r2SCAN+rVV10 predicts that C16H18Br2N2NiO2S4 [P-1] has an electron mass (at 14° from a) of 3.8 m_e, an electron mass (at 9° from [1−1−1]) of 9.8 m_e and an electron mass (at 13° from [11−1]) of 16 m_e.
r2SCAN+U gives Na₃Cd₂UO₆ [C2/m] an electron mass (at 9° from a) of 0.58 m_e, an electron mass (along b) of 0.59 m_e and an electron mass (at 9° from the normal to the ab plane) of 0.72 m_e.